Computed values

PET-MAD-S 1.6 (machine-learned potential) gives Cs1 F6 Na1 Se1 (P312) (-1% isotropic strain within the (0001) plane) an energy relative to the unstrained cell of 0.506 meV/atom and a mean in-plane stress, positive in tension of -0.406 GPa.